[r2SCAN+D4] P₁₅S₂ (space group Pc, no. 7): energy of exfoliation = 18.7 meV/Å^2
[r2SCAN+rVV10] MgGaS2Cl (space group R3m): energy of exfoliation = 16.0 meV/Å^2
[r2SCAN+rVV10] V₁₃S₂₇ (space group P2₁, no. 4): energy of exfoliation = 18.5 meV/Å^2
[r2SCAN+rVV10] Co3Ta2Te10 (space group C2/m): energy of exfoliation = 24.1 meV/Å^2
[r2SCAN+rVV10] Tl₂O (space group P6₃/mmc, no. 194): energy of exfoliation = 23.2 meV/Å^2, E_exf (no vdW term) = 7.6 meV/Å^2
[r2SCAN+U+rVV10] Ni(HNO₃)(NO₃)₂ (space group Pc, no. 7): energy of exfoliation = 9.8 meV/Å^2, E_exf (no vdW term) = 0.90 meV/Å^2